Calculated properties

With rVV10, we obtain for Bi$_2$Sr$_3$S$_4$Te$_2$ [No. 166] a theoretical largest spacing between adjacent energy levels near the Fermi level of 0.948 eV and a theoretical ε(lowest unoccupied) − ε(highest occupied) of 0.948 eV.
In the lab, AlN (P63mc) shows an electron affinity of 1.9 eV. With LDA, we obtain for the (110) surface plane of aluminum nitride (AlN) [No. 136] (13.1 Å film) a CBM depth below vacuum of 3.55 eV.
Calculations on neutral In$_\text{i}$ in Ga$_4$InAg$_3$Sr$_2$ [No. 115] (30-atom cell) with PBEsol yield a density of electronic states g(E) within roughly 0.4 eV on either side of the Fermi level of 0.389 states/eV per atom.
Calculations on NiRh$_4$La$_2$As$_3$ [No. 21] with r2SCAN yield a density of electronic states g(E) within roughly 0.4 eV on either side of the Fermi level of 0.664 states/eV per atom, a DOS spin polarization near E$_F$ of -18.41 % and a maximum spin magnetic moment on a single atom of 0.692 μB.
Calculations on the (010) surface of YNiGa [Pnma] (4.2 Å film) with HSE12 yield a density of electronic states g(E) within roughly 0.2 eV on either side of the Fermi level of 0.436 states/eV per atom.
Calculations on K2Mg2AsBi [P4mm] with PBEsol yield a stiffness matrix element C44 of 12.05 GPa, an isotropic Poisson ratio (VRH) of 0.229, a polycrystalline longitudinal elastic wave velocity v$_l$ of 3.461 km/s, a speed of sound (shear waves, polycrystal) of 2.052 km/s and a Debye characteristic temperature from elastic data of 218.6 K.
Calculations on a sheet of Sn2S3Se [C2/m] (2 layers) with r2SCAN+D3(BJ) yield a cleavage energy of 0.29 J/m^2.
With PBEsol, we obtain for neutral V$_\text{Zn}$ (site 2 of 4) in GaZn$_8$Mg$_3$ [No. 8] (36-atom cell) a density of electronic states g(E) within roughly 0.4 eV on either side of the Fermi level of 0.298 states/eV per atom.
With r2SCAN, we obtain for Hf5TiMo2C4N4 [C2] an enthalpy of mixing ΔH$_{mix}$ from the Imm2 end members Ti$_3$MoC$_2$N$_2$ and Hf$_3$MoC$_2$N$_2$ of 13.82 meV/atom.
With PBEsol, we obtain for neutral C$_\text{i}$ in AgBa$_4$Ge [No. 15] (24-atom cell, from the pure elements) a defect formation energy of 1.40 eV.
Calculations on Ta$_\text{Hf}$ (12-fold site) in VHf$_6$As$_2$ [No. 157] (1 in 18) with PET-MAD-S 1.6 (machine-learned potential) yield a substitutional energy of 0.17 eV.
Calculations on a neutral Cu-on-Al antisite (site 1 of 5) in TiCuAl5 [R3m] (28-atom cell, from the pure elements) with PBEsol yield a defect formation energy of -0.02 eV.
Calculations on Pt$_8$Ti [No. 139] with LDA yield a density of electronic states g(E) within roughly 0.4 eV on either side of the Fermi level of 0.842 states/eV per atom.
With HSE06, we obtain for ordered Hf$_{1.5}$Zr$_{6.5}$WP$_9$ [No. 1] (middle pair) (remark: doubtful: it includes the strain energy of another functional's geometry) a pair association energy (negative favors association) of -0.525 eV.
Calculations on PbGaMg$_4$ [No. 123] with MS-PBEl yield a V/N of 25.1 Å³ per atom.
With PBEsol, we obtain for neutral N$_\text{i}$ in NiRu$_2$W [No. 123] (32-atom cell) a density of electronic states g(E) within roughly 0.4 eV on either side of the Fermi level of 0.746 states/eV per atom.
With SevenNet-0 (machine-learned potential), we obtain for Y3NiIn3Sn2 [P-62m] an enthalpy of formation of -0.58 eV/atom.
With r2SCAN, we obtain for neutral V$_\text{Zr}$ in CoFeZr$_4$ [No. 97] (24-atom cell) a mean outward relaxation of the nearest neighbours around the defect of 0.053 Å and a maximum displacement of a host atom from its unrelaxed position of 0.258 Å.
Calculations on neutral V$_\text{Au}$ (site 3 of 5) in AgAu$_5$ [No. 38] (36-atom cell) with r2SCAN yield a mean outward relaxation of the nearest neighbours around the defect of -0.055 Å and a maximum displacement of a host atom from its unrelaxed position of 0.101 Å.
With PBEsol, we obtain for Cu$_2$YAs$_2$ [No. 164] a density of electronic states g(E) within roughly 0.2 eV on either side of the Fermi level of 0.437 states/eV per atom.
Calculations on neutral Cu$_\text{Al}$ (next to 6 Al, 4 Cu and 2 Pt) in Al$_3$Cu$_2$Pt$_3$ [No. 99] (32-atom cell, from the pure elements) with r2SCAN yield a defect formation energy of 0.24 eV.
With HSE06, we obtain for the (100) surface plane of RhZrMg [No. 129] (9.7 Å film) a theoretical band gap of 0.00 eV.
Calculations on Li$_\text{Cu}$ (site 2 of 3) in Ga$_3$Cu$_4$MgCa$_2$ [No. 21] (1 in 12) with HSE06 yield a density of electronic states g(E) within roughly 0.4 eV on either side of the Fermi level of 0.385 states/eV per atom.
Calculations on Sc$_2$PBi [No. 194] with PBEsol (remark: without LO-TO splitting) yield a highest phonon wavenumber at q = 0 (without LO–TO splitting) of 337 cm⁻¹.
With PBEsol+DMFT, we obtain for the (110) surface of Mg2Nb2O7 [C2/m] (10.4 Å film) a largest screened d-shell local moment in the paramagnetic phase of 0.000 μB and a largest instantaneous d-shell magnetic moment of 1.391 μB.
With SevenNet-0 (machine-learned potential), we obtain for neutral V$_\text{Ni}$ in NiSiP$_2$ [No. 115] (32-atom cell, from the pure elements) a defect formation energy of 1.18 eV.
With PBEsol, we obtain for Sb substituting for Si (site 2 of 2) in α-SrSiO3 [C2/c] (1 in 6) a net μ$_{spin}$ per cell of 1 μB and a maximum spin magnetic moment on a single atom of 0.270 μB.
With optB88-vdW, we obtain for the (010) surface plane of Au$_2$La$_3$Si$_4$ [No. 12] (6.4 Å film) an electron work function of 3.35 eV.
Calculations on the (001) surface plane of cotunnite-type manganese(II) fluoride (6.9 Å film) with PBEsol (remark: not the ground state) yield a total magnetic moment per atom of 1.67 Bohr magnetons per atom.
Calculations on P$_\text{S}$ in palladium sulfide (PdS) [No. 164] (under +2% of biaxial strain in the (0001) plane, 1 in 18) with PET-MAD-S 1.6 (machine-learned potential) yield a substitutional energy of -0.41 eV.
Calculations on WHfSi [No. 62] with AM05 yield a density of electronic states g(E) within roughly 0.4 eV on either side of the Fermi level of 0.404 states/eV per atom.
With LDA, we obtain for AlPd$_2$Ba [No. 59] a density of electronic states g(E) within roughly 0.2 eV on either side of the Fermi level of 0.384 states/eV per atom.